First-principles data

## monoclinic As2Se3 (arsenic triselenide) [C2/m], Nb atom occupying an As lattice site (Nb_As), 4i lattice site, nearest-neighbour shell of 6 Se atoms, mean separation 2.68 Å
DD-RSH-CAM results
shortest Nb–Se separation, defect charge -1: 2.45 Å
Nb dopant offset from the lattice site at q = -1: 0.21 Å
shortest Nb–As separation, defect charge -2: 2.57 Å
Nb dopant offset from the lattice site at q = -2: 0.62 Å